Simulation summary

With r²SCAN+rVV10, we obtain for the reaction Si-CH3 + HF → Si-F + CH4 of one molecule with one Si-CH3 bond in amorphous SiC:H dielectric whose H atomic fraction is 42% (represented by Si₄₀C₄₄H₆₀) (at one 1.85 Å bond picked for a low transition state, with the attacked Si bonded to 4 C, and the leaving C to 3 H and 1 Si at angles of 105°, 111° and 116° to the bond, in the product) (remark: the glass is a bond-switching model) a distance between the attacked Si and the F of the molecule of 1.63 Å.

With r²SCAN+rVV10, we obtain for the reaction Si-F + HF → Si-F + HF of one molecule with one Si-F bond in fluorosilicate glass (SiOF) with 7% F (modelled as Si36F8O68) (at one 1.58 Å bond picked for a low transition state, with the attacked Si bonded to F at 1.58, O at 1.60, O at 1.61 and O at 1.61 Å, and the leaving F to Si at 1.58 Å, the 1st of 2 such, in the product) (remark: the glass is a bond-switching model) a distance between the attacked Si and the F of the molecule of 1.58 Å.